| compound | space group | system | method | result |
|---|---|---|---|---|
| SrMgAg$_{4}$Sn$_{2}$ | R$\bar{3}$m | - | SevenNet-l3i5 (machine-learned potential) | V/N 23 Å3/atom |
| ordered GeS$_{1.5}$Se$_{0.5}$ | - | 2D slab | PBEsol | electron affinity 5.7 eV |